CoFe (equiatomic iron-cobalt) (Pm-3m), fully relaxed (110)[1-11] shear deformation
functional: PBEsol
magnetic moment (per 2-atom cell, at 16.2% shear strain): 4.32 μB
magnetic moment (per 2-atom cell, at 17.5% shear strain): 4.3 μB
magnetic moment (per 2-atom cell, at 19.2% shear strain): 4.27 μB
magnetic moment (per 2-atom cell, at 21% shear strain): 4.23 μB